{"formula": "gas-phase dissociative electron attachment e⁻ + GaF3(SMe2) → GaF2(SMe2) + F⁻", "xc": "r²SCAN-D4//ωB97X-D3(BJ)", "remark": "not checked against measurements", "reaction threshold energy from thermochemistry at 0 K [eV]": 2.14}
{"formula": "regular O atom near the amorphous Al2O3/bixbyite In2O3(001) interface", "case": "1.2 Å into the amorphous Al2O3 from interface 1, total charge +1, reaction: O-H → H on another O, sought towards the channel's middle", "xc": "HSE06", "remark": "one path at one site in one model; not checked against measurements", "Ea,fwd [eV]": 1.20}
{"formula": "gaseous RuF2Cl2", "case": "name: dichlorodifluororuthenium", "xc": "ωB97M-V without VV10//ωB97X-D3(BJ)", "remark": "a ground state's spin is unsure", "permanent electric dipole moment [D]": 1.22}
{"formula": "dication [Ni(NH2OH)3(H2O)3]²⁺ in water", "case": "octahedral, triplet, ligand bound by 3 amine N, protonated at O on N ×3; ligand, in any protonation state: hydroxylamine", "xc": "B3LYP-D4/C-PCM with no outer waters", "highest harmonic vibrational frequency [cm-1]": 3823}
{"formula": "clean TiN(100)", "case": "reaction Hf(MeCp)2Me(OMe) → Hf(MeCp)2Me* + OMe* (Hf(MeCp)2Me(OMe) = methoxo(methyl)bis(methylcyclopentadienyl)hafnium), surface cell area 1.16 nm²", "xc": "RPBE//r²SCAN+rVV10", "remark": "r2SCAN+rVV10 missed its lab check on barriers", "Ea from the adsorbed state [eV]": 1.68, "energy of the transition state with respect to the separated reactants [eV]": 2.72}
{"formula": "Ti2CN", "sg": "I41/amd", "case": "Cu on C's site, an ordered alloy", "xc": "optB86b-vdW on r²SCAN geometries", "remark": "not checked against measurements", "E_sol(Cu), μ_Cu = E_bulk(Cu), μC = E(diamond) [eV]": 3.94}
{"formula": "the reaction H2O* → OH* + H* on Mo(110) precovered with 10.7 O per nm²", "case": "1.12 nm² cell", "xc": "RPBE//rev-vdW-DF2", "remark": "the layer has a lower arrangement that the search missed; counts from the reactant's rearranged layer", "ETS(covered) − ETS(clean), both relative to the gas phase [eV]": 0.42}
{"formula": "diamond cubic Si", "sg": "Fd-3m", "case": "Y on Si's site, charge -1, Y relaxed off the site, no free-carrier scattering, 1e20 defects/cm³", "xc": "r²SCAN + T-matrix and Boltzmann transport", "remark": "this method missed its lab check on dopants that give free carriers; rough, as an atom is too loosely held to be harmonic", "lattice thermal conductivity κL at 200 K [W m⁻¹ K⁻¹]": 47.5, "lattice thermal conductivity κL at 400 K [W m⁻¹ K⁻¹]": 33.4, "lattice thermal conductivity κL at 600 K [W m⁻¹ K⁻¹]": 26.5}
{"formula": "amorphous Al2O3 with 7.2 OH per nm²", "case": "reaction O-H* + Mo(MeCp)(CO)2(NO) → O-Mo(CO)2(NO)* + MeCpH (Mo(MeCp)(CO)2(NO) = dicarbonyl(methylcyclopentadienyl)(nitrosyl)molybdenum) at a full inhibitor layer of acetic acid (bound by AcOH + OH* → C2H3O2* + H2O; 5.4 per nm²), less one molecule per cell,, 1.11 nm² cell, gas at 10 Pa", "xc": "transition-state theory on optB88-vdW//r²SCAN+rVV10", "remark": "not checked against measurements; a higher saddle may lie on the way; an unconfirmed saddle; one patch of a glass that a learned potential made; the reference layer relaxed to a lower form; the slab has a lower form; with estimated vibrations", "log10 of the site-normalized net reaction rate in s⁻¹ at 150 °C, with competing channels neglected": -22.7, "log10 of the site-normalized net reaction rate in s⁻¹ at 250 °C, with competing channels neglected": -18.8, "log10 of the site-normalized net reaction rate in s⁻¹ at 350 °C, with competing channels neglected": -16.1}
{"formula": "bare Ru(0001)", "case": "reaction [C6H17N2Si]* + Ta(NMe2)5 → NMe2* + [C6H17N2Si]Ta(NMe2)4* (Ta(NMe2)5 = pentakis(dimethylamido)tantalum) at a full inhibitor layer of bis(dimethylamino)dimethylsilane (bound by SiMe2(NMe2)2 → SiC6H17N2* + ½ H2; 1.9 per nm²), less one molecule per cell,, 1.57 nm² cell", "xc": "optB88-vdW//r²SCAN+rVV10", "remark": "not checked against measurements; a structure isn't fully relaxed; from a constrained structure, not a true saddle", "energy of the transition state with respect to the separated reactants [eV]": 1.79, "Ea from the adsorbed state [eV]": 3.20}
{"formula": "aqueous oxidation of the Si-H bond of Si-H at a corner of a ten-atom cage cut from silicon and capped with H, as on a (111) face (a cluster model of silicon) by HO2⁻", "case": "reactants plus 3 explicit H2O, etchant conc. 1 M, multistep oxidative route", "xc": "ωB97M-V/SMD//B3LYP-D4", "remark": "this method missed its lab check; probably too high, as this functional overestimates saddles with a long O-O bond", "electronic energy of the second transition state relative to the separated reactants (H-O forms, Si-H breaks and O-O breaks) [kJ/mol]": 37.0}
{"formula": "perovskite-type BaSnO3", "case": "(110) film at +2% biaxial strain, space group Ibam, pseudocubic axes a ≤ b, single domain at 0 K and fixed strain", "xc": "PBEsol", "remark": "not checked against measurements; its symmetry isn't settled; the gap is narrow, which makes responses unsure", "out-of-plane dielectric constant between fields of ±1 MV/cm": 20.4, "field-induced polarization perpendicular to the film at 1 MV/cm [μC/cm²]": 1.72, "volumetric energy storage density (ESD) at 1 MV/cm applied across the film thickness [J/cm³]": 0.86}
{"formula": "α-AlF3 (01-12) surface with one additional AlF3 unit on it", "case": "reaction Al(CH3)3* → Al(CH3)3(g) at the added Al atom (originally bonded to 5 F), 1.92 nm² supercell", "xc": "HSE06-D3(BJ)//r²SCAN+rVV10", "remark": "not checked against measurements; a state may be metastable", "etch product desorption energy [eV]": 1.96}
{"formula": "monoclinic (P21/c) ZrO2 with In on 6.25% of the cation sites and Ta on 6.25% of the cation sites", "case": "stress-free, one quasi-random Zr28In2Ta2O64 cell", "xc": "r²SCAN+rVV10", "⟨ε^S⟩, static relative permittivity": 20.1, "lowest principal static dielectric constant at constant strain": 16.3, "intermediate principal component of the static permittivity tensor (clamped)": 21.2, "largest principal static dielectric constant at fixed strain": 22.8}
{"formula": "unsupported 7-cation-layer (110) slab cleaved from ferroelectric o-HfO2 (Pca21)", "case": "polar axis ∥ c, adsorbate-free", "xc": "r²SCAN+rVV10", "remark": "not checked against measurements", "surface formation energy (mean of both faces) [J m-2]": 2.16, "excess energy over the monoclinic bulk crystal (space group P21/c) [meV per cation]": 747.6, "relative energy of the parent bulk polymorph, referenced to bulk monoclinic P21/c [meV per cation]": 44.8, "vacuum-level difference ΔE_vac between the two sides (absolute value) [eV]": 0.13}
{"formula": "O at the [1-210](10-11) STGB in hcp Ti (tilt axis [1-210], boundary plane (10-11))", "case": "one solute per 0.78 nm² of boundary area", "xc": "r²SCAN", "remark": "only its sign was checked against measurements; the host has moments that may be an artifact", "Rice-Wang change in cleavage work per impurity atom (negative when embrittling), impurity at its minimum-energy site on either cleaved surface [eV]": -0.11, "change in work of separation per unit area (solute at its most stable site on either fracture surface) [J m-2]": -0.02}